Relaxed structures from a DFT study of Mg on Zr's site next to Si on Zr's site in ZrO2 (P21/c)

They can include metastable forms, forms that only their symmetry keeps from distorting, and reference structures, such as a clean host or a free molecule. Many lattices were held, and may come from another functional. Learned potentials proposed many of the starting structures, and made any amorphous part.

A supercell with the defect (1 Mg, 96 O, 1 Si and 46 Zr atoms, charge -1, net moment 1 μB), relaxed in HSE06:
144
Lattice="-4.2917 -10.4497 -5.2508 4.2917 -10.4497 5.2508 -11.1685 5.2249 5.2802" pbc="T T T"
Zr -3.378 -10.234 -3.752
O -4.956 -9.133 -2.772
O -4.5 -11.798 -2.526
O -4.507 -6.582 -2.472
O -2.566 -14.702 -1.862
O -2.621 -9.546 -1.888
O -2.577 -4.275 -1.861
O -7.779 -9.553 -1.837
Zr -6.068 -10.696 -1.506
Zr -6.074 -5.464 -1.493
Zr -3.813 -13.273 -1.105
Zr -8.961 -8.066 -1.078
Zr -3.888 -8.148 -1.114
O -2.164 -6.871 -0.995
O -7.295 -12.17 -0.778
O -7.269 -6.923 -0.754
O -2.086 -17.359 -0.749
O -2.135 -12.12 -0.746
O -12.441 -6.899 -0.725
O -0.246 -19.615 -0.154
O -5.458 -9.152 -0.18
O -5.356 -14.433 -0.11
O -0.215 -14.422 -0.12
O -10.528 -9.182 -0.106
O -5.37 -3.978 -0.103
O -10.526 -3.94 -0.126
O -0.245 -3.88 -0.132
O -4.971 -11.758 0.079
O -10.096 -6.495 0.159
O -4.906 -6.532 0.159
O -3.002 -8.825 0.667
O -3.041 -13.979 0.786
O -8.191 -8.754 0.803
O -2.997 -3.63 0.755
O -13.349 -3.531 0.779
O -8.18 -3.527 0.771
Zr -1.323 -18.061 1.11
Zr -6.467 -12.826 1.104
Zr -1.388 -12.79 1.14
Zr -6.461 -7.686 1.143
Zr -11.665 -7.626 1.137
Zr -11.651 -2.38 1.106
Zr -6.501 -2.39 1.128
Zr -1.327 -2.395 1.104
Zr 0.872 -10.163 1.449
Zr -4.233 -15.446 1.55
Zr 0.906 -15.441 1.538
Mg -4.285 -10.388 1.477
Zr -9.397 -10.234 1.546
Zr 0.858 -5.07 1.511
Zr -9.391 -4.993 1.543
Zr -4.251 -5.043 1.532
Zr -4.235 0.229 1.521
O -7.705 -11.369 1.85
O -2.538 -16.584 1.871
O -2.551 -11.365 1.943
O -12.863 -6.152 1.864
O -7.698 -6.155 1.859
O -7.702 -0.93 1.88
O -2.569 -0.94 1.851
Si -2.307 -8.236 1.988
O -2.544 -6.611 2.021
O -0.831 -8.914 2.399
O -5.81 -14.358 2.505
O -0.644 -14.304 2.522
O -10.958 -9.106 2.526
O -10.966 -3.866 2.48
O -5.774 -3.912 2.485
O -0.683 -3.885 2.494
O -5.805 1.328 2.503
O -5.769 -9.109 2.584
O -10.493 -1.327 2.695
O -5.371 -17.02 2.795
O -10.513 -11.778 2.773
O -5.385 -11.83 2.76
O -0.203 -11.718 2.794
O -10.52 -6.564 2.792
O -5.37 -6.549 2.773
O -5.368 -1.368 2.766
O -0.055 -6.388 2.954
O -3.18 -9.058 3.168
O -3.419 -4.356 3.327
O -8.616 -14.741 3.406
O -3.451 -14.734 3.415
O -8.619 -9.53 3.419
O 1.584 -9.499 3.354
O -8.61 -4.282 3.397
O -8.596 0.956 3.378
Zr -6.894 -10.652 3.707
Zr -1.762 -10.709 3.745
Zr -12.086 -10.641 3.75
Zr -6.969 -5.436 3.729
Zr -11.965 -0.156 3.744
Zr -6.918 -0.233 3.746
Zr -6.924 -15.901 3.759
Zr -1.711 -5.475 3.787
Zr -12.08 -5.446 3.758
Zr -4.699 -13.27 4.142
Zr -4.651 -2.874 4.145
Zr -9.83 -13.265 4.165
Zr 0.49 -13.303 4.156
Zr -9.847 -8.067 4.182
Zr -4.736 -8 4.191
Zr 0.496 -7.981 4.161
Zr -9.89 -2.792 4.191
Zr -9.816 2.409 4.188
O -8.137 -12.129 4.494
O 2.146 -12.117 4.479
O -3.034 -12.049 4.525
O -8.141 -6.92 4.503
O -8.11 -1.695 4.484
O -3.033 -6.808 4.616
O -1.055 -9.183 5.102
O -11.256 -4.079 5.051
O -6.225 -3.964 5.124
O -6.244 -9.159 5.169
O -10.847 -1.15 5.245
O -10.924 -11.725 5.425
O -5.789 -11.706 5.364
O -0.651 -11.748 5.396
O -10.953 -6.549 5.442
O -5.798 -6.509 5.405
O -5.768 -1.281 5.391
O -10.963 3.974 5.387
O -0.654 -6.525 5.459
O -3.833 -8.865 5.911
O 1.266 -8.74 6.04
O -3.867 -3.581 6.007
O -9.035 -3.503 6.045
O -9.059 1.679 6.037
O -9.041 -8.765 6.057
Zr -7.384 -7.596 6.385
Zr -2.219 -7.619 6.384
Zr -7.352 -2.372 6.36
Zr -5.092 -10.236 6.776
Zr -5.103 -4.997 6.799
O -8.595 -6.092 7.093
O -8.558 -0.911 7.121
O -8.585 -11.386 7.173
O -3.466 -6.215 7.189
O -6.652 -9.101 7.775
O -6.672 -3.874 7.759
O -6.275 -6.553 8.03
Zr -7.837 -5.421 8.983
